Simulation summary

| Compound | Case | Method | Remark | Result |
|---|---|---|---|---|
| monoclinic gallia | C at the O position paired with Ge at the Ga position, charge 0, spin 1/2, on the Ga site with 4 O at a mean 1.84 Å and the O site with 3 Ga at a mean 1.87 Å, about C1 symmetry, nucleus: O with 3 Ga at 1.85 to 1.94 Å, 2.96 Å from the atom with the most spin | hybrid DFT (HSE06) | - | smallest-magnitude principal value of the ¹⁷O hyperfine tensor -6.83 MHz; ¹⁷O HFC principal value Aii (second largest in magnitude) -6.86 MHz; principal component of A(¹⁷O) with the largest absolute value -20.6 MHz; core correction A1c to the ¹⁷O Fermi-contact hyperfine coupling 3.58 MHz |
| non-crystalline In–Ga–Zn oxide with [In]:[Ga]:[Zn] = 1:4:1 | O atom (of those within 4 Å) whose 1s level changes most at an O vacancy (charge +2) | LAK with a full core hole on r2SCAN geometries | such values missed their lab check; a learned potential made the glass; most sites include a lasting rearrangement of the glass | normalized first moment of the O K-edge XAS (528 to 548 eV, 1 eV broadening, aligned to the measured ZnO peak), averaged across the 5 sites with bonds to 1 In and 2 Ga 538.60 eV; centroid of the O K-edge X-ray absorption spectrum between 528 and 548 eV, broadened by 1 eV, aligned to the experimental peak of ZnO and averaged over the 3 sites where O is coordinated by 1 In, 1 Ga and 1 Zn 538.39 eV; O K-edge onset shift relative to the same atom without the defect, averaged over 34 sites -0.21 eV; edge-onset shift ΔE in the O K-edge absorption spectrum versus the same atom in the defect-free host, lowest of 34 sites -1.46 eV; edge-onset shift ΔE in the O K-edge absorption spectrum versus the same atom in the defect-free host, highest of 34 sites 0.51 eV; 1σ dispersion of the change in onset position of the oxygen K absorption edge over 34 sites 0.49 eV |
| bare rutile TiO2(110) | ordered monolayer of the phosphonic acid C4H11O3P (R-PO(OH)2 → RPO3H* + H*, R = butyl, H* on a surface anion), 2.61 molecules per nm², 1 per cell | rev-vdW-DF2 | this kind of calculation missed its lab check; sensitive to the slab's thickness | monolayer thickness (top atom of the uncoated surface to top atom of the molecules, excluding H) 3.2 angstrom |
| the aqueous oxidation of the Si-B bond of SiH2(OH)-BH3⁻ (a cluster model of boron-doped silicon) by peracetic acid with HF | 3 further explicit waters, etchant at 1 mol/L, its parts already together, one-step oxidation | PBE0-D3(BJ)/SMD//B3LYP-D4 | this method missed its lab check; another of the molecules may react from a side branch more easily | Gibbs free energy of activation ΔG‡ at 25 °C for the greatest climb from the reactants or any previously reached minimum 80.1 kJ mol⁻¹; log₁₀(k_TST/s⁻¹) per bond (25 °C, [preassociated etchant] = 1 M) -1.2 |
| ZnO (P63mc) with P on 2.78% of the Zn sites (1.2×10²¹ cm⁻³) | periodic array of neutral dopants, at the undoped r2SCAN lattice, site symmetry m, no spin-orbit coupling | LAK on r2SCAN geometries | not checked against measurements; another form is close in energy, and other methods may prefer it | doping-induced shift of the lowest VBM-derived level -0.037 eV; SW of the lowest VBM sublevel 35 %; doping-induced shift of the second-lowest sublevel of the split valence band edge 0.054 eV; weight of the second-lowest split VBM level in the spectral function 33 % |
| HfO2/SiO2 on Si(001) | O atom (bonded to 3 Hf at 2.04 to 2.18 Å; 2.2 Å from the defect's centre; 2.9 Å into the amorphous HfO2 from the SiO2/HfO2 interface nearest the channel's upper face) at an O vacancy (charge +2; 1.1 Å into the amorphous HfO2 from the SiO2/HfO2 interface nearest the channel's upper face) in a stack | r2SCAN ΔSCF on HSE06 geometries | atoms' shifts narrowly missed their lab check; one small model of the interface; includes a wider rearrangement of the stack; a final state kept from drawing electrons into an empty level; includes this model's interface dipole | O 1s core-level shift relative to the mean binding energy inside the defect-free amorphous SiO₂ on the channel's upper face -0.88 eV |
| (1̄11) facet of monoclinic HfO₂ hydroxylated to 2.3 terminal and 2.3 bridging OH sites per nm² | band of the O-H stretch of hydrogen-bonded OH bonded to two Hf (one mode per cell) at the reacting site before the step OH* + MeSO3H → O3SMe* + H2O, 1.3 nm² supercell | DFT (PBEsol) | such values missed their lab check in r2SCAN+rVV10 | ω_harm 2687 cm^-1 |
| single Nb atom on free-standing monolayer 1H-WS₂ with one S of the top layer substituted by O | - | rev-vdW-DF2 on r2SCAN+rVV10 geometries | the same calculation in r2SCAN+rVV10 missed its lab check; a lower state that displaces an atom of the sheet isn't counted | binding energy at the most stable site, relative to the free atom (positive = bound) 2.91 eV; most favorable site energy, adatom on the perfect sheet as reference -0.50 eV |
| clean InN(0001̄)-(2×2) with In adatoms | reaction N2H4(g) → NH2* + NH2* (dissociative adsorption; NH2 goes to the In adatom and NH2 to the N rest atom) at an adatom and the nearest rest atom (bare In and bare N), surface cell area 1.30 nm² | transition-state theory on HSE06-D3(BJ)//r2SCAN+rVV10 | r2SCAN+rVV10 missed its lab check on barriers | log10 of the number of barrier crossings per second per free site from the gas at 1 Torr, 400 °C 2.0; log10 of the number of barrier crossings per second per free site from the gas at 1 Torr, 550 °C 2.2; log10 of the number of barrier crossings per second per free site from the gas at 1 Torr, 700 °C 2.3; log10 of the rate coefficient in s⁻¹ for crossing the barrier out of the adsorbed state at 400 °C 2.3; log10 of the rate coefficient in s⁻¹ for crossing the barrier out of the adsorbed state at 550 °C 4.4; log10 of the rate coefficient in s⁻¹ for crossing the barrier out of the adsorbed state at 700 °C 5.8 |
| outward hydrogen transport at the (101̄1)-oriented ruthenium surface | H adlayer of 10.6 atoms nm⁻² (7 per cell), least tightly bound atom moving from its most stable site in the top 2.15 Å back to the most stable site on the surface, others staying on the surface, no tunneling | RPBE + harmonic transition-state theory on rescaled rev-vdW-DF2 geometries and vibrations | not checked against measurements; the saddle leads to a state with another adatom moved | log10 k (k in s⁻¹) at 200 °C 9.9; log10 k (k in s⁻¹) at 300 °C 10.5; log10 k (k in s⁻¹) at 400 °C 10.9 |
| CH3NH2 adsorbed on Si-terminated Mo5Si3(110) | - | r2SCAN+rVV10//rev-vdW-DF2 | the same calculation in rev-vdW-DF2 missed its lab check on binding energies | Gibbs adsorption energy within the harmonic approximation at 200 °C and 10 Pa 0.09 eV; Gibbs adsorption energy within the harmonic approximation at 300 °C and 10 Pa 0.34 eV; Gibbs adsorption energy within the harmonic approximation at 400 °C and 10 Pa 0.59 eV |
| TiN(100) (clean surface) | surface N atom (bonded to 5 Ti, and to B of the adsorbate; level with the adsorbate-free surface's top heavy atom) beside the adsorbed product of the step BCl3 → BCl2* + Cl*, at a coverage of 0.86/nm² | r2SCAN ΔSCF on r2SCAN+rVV10 geometries | its lab check passed, but had no case like this; the product may have lower forms | N 1s binding energy (referenced to the Fermi level, calibrated to one measured line) 397.52 eV; N 1s BE shift from the substrate signal 0.30 eV; initial-state contribution to the N 1s core-level shift relative to the substrate peak 0.04 eV; relaxation contribution to the N 1s chemical shift with respect to the substrate peak 0.26 eV |
| dangling bond on a Si atom bonded to three N, with H added, near the interface of Si₃N₄ on the polar orientations of Al₀.₂₅Ga₀.₇₅N | a-Si₃N₄/Al₀.₂₅Ga₀.₇₅N(0001̄) N-face, interface 2, 5.1 Å into the a-Si₃N₄ | DFT (r2SCAN) | one site in one model; a lower structure may be missing; the defect moves or rebonds away from this site; not checked against measurements | H binding energy (positive if bound) relative to interstitial H 5.7 Å into amorphous Si₃N₄, Fermi level at the CBM of Al₀.₂₅Ga₀.₇₅N 0.97 eV |
| splitting of surface-bound HCOOH into surface-bound HCOO and H on the iridium (111) surface already carrying 1.9 cyclopentadienyl ligands per square nanometer | 1.61 nm² surface supercell | harmonic transition-state theory on RPBE//rev-vdW-DF2 | the layer has a lower arrangement that the search missed | log10 of the reverse rate constant in s⁻¹ at 300 °C, per site at unit coverages 8.5 |
| wet-etch step in which aqueous F⁻ breaks the Ga-N bond of the GaN cluster model Ga(NH₂)₂(NH₃)-NHGa(NH₂)₂(NH₃) | plus 3 explicit H2O, etchant conc. 1 M, route beginning with attachment of the incoming group to the metal | ωB97M-V/SMD//B3LYP-D4 | this method missed its lab check; the change with temperature is unreliable; the metal has fewer neighbors than in many solids, so may react far more easily than its film; the metal may hold too few waters; ωB97M-V's barriers on metals are below measured ones; forms with a further bridge, which can be much lower, were left out | Gibbs free energy of activation ΔG‡ at 80 °C for the greatest climb from the reactants or any previously reached minimum 51.1 kJ mol⁻¹; lg(k/s⁻¹) per bond from Eyring theory at 80 °C and c(etchant) = 1 mol/L 5.3 |
| elementary step SiCl₄* → SiCl₃* + Cl* on RuSi(110) (CsCl structure, Ru/Si termination) precovered with 12.3 F nm⁻² | 0.97 nm² surface supercell | harmonic transition-state theory on RPBE//rev-vdW-DF2 | the layer has a lower arrangement that the search missed; the surface itself rearranges; counts from the reactant's rearranged layer; the top may be too high, as its layer is in a higher form than the reactant's; may include a further rebuilding of the surface; only an estimate, as no saddle converged; DFT didn't follow the whole path | log10 γ (reaction probability per gas-phase collision with the surface, no blocking by the layer, 300 °C) -53.8 |